Simulation summary

| Compound | Space group | System | Method | Remark | Isotropic part of the surface stress tensor (positive for tension) [N/m] |
|---|---|---|---|---|---|
| (001) Ba$_{2}$GeP$_{2}$ surface | P2$_{1}$/c | outermost layer Ge, subsurface Ba | r2SCAN+rVV10 | - | 0.4 |
| (101) FeNiRh$_{4}$Al$_{2}$ surface | P4/mmm | outermost layer a half layer of FeNi, subsurface 2 Rh | DFT (r2SCAN) | - | 2.0 |
| (010) Ca$_{3}$La$_{2}$Si$_{4}$ surface | P2$_{1}$/c | outermost layer CaLa, subsurface Si | DFT (r2SCAN) | - | 0.8 |
| PbVO3Cl | Pnma | (100) surface, ending in Pb over O | r2SCAN+rVV10 | - | -0.4 |
| Hf4CuSi4 | C2/m | (112) surface, ending in Si over HfSi | DFT (r2SCAN) | - | 2.2 |
| FeSnF6 | P-1 | (101) surface, ending in F over 2 F | r2SCAN+U | - | 0.2 |
| W2Ga5 | P4/mbm | (100) surface, ending in half a plane of Ga over Ga and W | DFT (r2SCAN) | - | 2.2 |
| V4As3 | C2/m | (20-1) surface, ending in half a plane of V over VAs | DFT (r2SCAN) | - | 0.5 |
| (11$\bar{1}$) YMoO$_{4}$ surface | C2/c | outermost layer a half layer of O, subsurface Mo | r2SCAN+U | - | -1.4 |
| (013) KU$_{2}$Se$_{6}$ surface | Immm | outermost layer Se, subsurface Se and Se | r2SCAN+rVV10 | - | 0.9 |
| (001) double perovskite NaLa$_{2}$OsO$_{6}$ surface | - | outermost layer a half layer of La, subsurface O | DFT (r2SCAN) | - | 0.5 |
| CaZn2Ge2 | I4/mmm | (001) surface, ending in half a plane of Ca over Ge | DFT (r2SCAN) | - | 2.4 |
| (011) RhZn$_{5}$ surface | Immm | outermost layer a half layer of Zn, subsurface Zn and Zn | DFT (r2SCAN) | - | 0.9 |
| (10$\bar{1}$0) Zr$_{5}$Ga$_{3}$ surface | P6$_{3}$/mcm | outermost layer Ga, subsurface Zr | DFT (r2SCAN) | - | 2.8 |
| dysprosium nickel germanide (DyNi2Ge2) | I4/mmm | (103)-oriented surface, top layer Ni, then Ge | DFT (r2SCAN) | - | 1.1 |
| CuCr2Se4 | Fd-3m | (111) surface, ending in half a plane of Cr over Cu | DFT (r2SCAN) | - | -0.2 |
| (10$\bar{1}$2) BiScMoO$_{6}$ surface | P$\bar{3}$1c | outermost layer 2 O, subsurface O | DFT (r2SCAN) | - | -1.0 |
| (120) alpha-BeBr$_{2}$ surface | - | outermost layer Br, subsurface Be$_{2}$Br$_{2}$ | r2SCAN+rVV10 | - | 0.0 |
| BiInTaO6 | P42nm | (110) surface, ending in O over 2 O | DFT (r2SCAN) | - | 1.1 |
| (001) La$_{4}$Cu$_{6}$MnS$_{10}$ surface | P$\bar{1}$ | outermost layer a half layer of S, subsurface Cu | DFT (r2SCAN) | - | 0.0 |
| (131) Sr$_{3}$Ir$_{2}$C surface | C2/c | outermost layer Sr (out of Sr$_{3}$Ir$_{2}$C), subsurface Sr$_{2}$Ir$_{2}$C (out of Sr$_{3}$Ir$_{2}$C) and Sr$_{3}$Ir$_{2}$C | DFT (r2SCAN) | - | 1.5 |
| (100) BaSm$_{2}$S$_{4}$ surface | Pnma | outermost layer Ba, subsurface S | r2SCAN+rVV10 | 4f levels left out | 0.0 |
| TbCu4Au | F-43m | (110) surface, ending in half a plane of Cu over TbCu2Au | DFT (r2SCAN) | - | 1.3 |
| (111) La$_{3}$Ga surface | Pm$\bar{3}$m | outermost layer La$_{3}$Ga, subsurface La$_{3}$Ga | DFT (r2SCAN) | - | 0.6 |
| (010) TmPdGa$_{2}$ surface | Cmcm | outermost layer Pd, subsurface 2 Ga | DFT (r2SCAN) | - | 1.0 |
| (10$\bar{1}$) Zr$_{6}$C$_{2}$O$_{3}$N surface | C2/m | outermost layer Zr$_{6}$C$_{2}$O$_{3}$N, subsurface Zr$_{6}$C$_{2}$O$_{3}$N | DFT (r2SCAN) | - | 3.4 |
| (101) B$_{2}$S$_{3}$ surface | P2$_{1}$/c | outermost layer S (out of BS), subsurface B (out of BS), S, BS, B$_{4}$S$_{6}$, BS, S, BS, BS and S | r2SCAN+rVV10 | - | -0.1 |
| (111) rock-salt ThAs surface | - | outermost layer a half layer of As, subsurface Th | r2SCAN+rVV10 | - | 1.0 |
| (010) wurtz-stannite Cu$_{2}$CdSiS$_{4}$ surface | - | outermost layer 2 S, subsurface 2 Cu | DFT (r2SCAN) | - | 0.2 |
| (101) LaRh$_{2}$Si$_{2}$ surface | I4/mmm | outermost layer Si, subsurface Rh | DFT (r2SCAN) | - | 1.6 |
| TaNiP | Pnma | (100) surface, ending in Ta over Ni | DFT (r2SCAN) | - | -1.3 |
| (100) LaSbS surface | P4/nmm | outermost layer LaSbS, subsurface LaSbS | r2SCAN+rVV10 | - | -0.1 |